{"formula": "slab model of the orthorhombic Pca21 ZrO₂ (011) surface (free-standing, 8 cation layers)", "case": "polar axis ∥ c, surface O-to-F exchange (2 F per O) at a coverage of 3 exchanged O per 38 Å² on each face", "xc": "r²SCAN+rVV10", "remark": "not checked against measurements", "vacuum level offset ΔE_vac (positive polar face minus negative polar face) [eV]": -0.36}
{"formula": "slab model of the orthorhombic Pca21 HfO₂ (001) surface (free-standing, 2 cation layers)", "case": "polar c axis, coverage of 2 H₂O per 26 Å² on each face", "xc": "r²SCAN on r²SCAN+rVV10 geometries", "remark": "not checked against measurements; it may have no barrier to the lower form; sensitive to the arrangement of H; only metastable", "vacuum level offset ΔE_vac (positive polar face minus negative polar face) [eV]": -0.39}
{"formula": "free-standing wurtzite (P6_3mc) GaN(0001) slab with 6 cation layers", "case": "2×2 surface unit cell (35 Å²) with 4 each of OH⁻ and H⁺ adsorbed on the positive and negative sides, respectively", "xc": "LDA on r²SCAN+rVV10 geometries", "remark": "not checked against measurements; the relaxation didn't fully converge; unsure, as the film's gap is nearly or fully closed in r2SCAN+rVV10; sensitive to the arrangement of H", "vacuum level offset ΔE_vac (positive polar face minus negative polar face) [eV]": 2.27}
{"formula": "slab model of the orthorhombic Pca21 Hf₀.₅Zr₀.₅O₂ (011) surface (free-standing, 12 cation layers)", "case": "P ∥ c, alternating Hf/Zr planes, 3 H₂O(ads) per face and 1 H⁺ moved (P+ face → P− face) per 37 Å²", "xc": "r²SCAN on r²SCAN+rVV10 geometries", "remark": "not checked against measurements; some molecules are loosely bound and turn easily; sensitive to the arrangement of H", "vacuum level offset ΔE_vac (positive polar face minus negative polar face) [eV]": -0.50}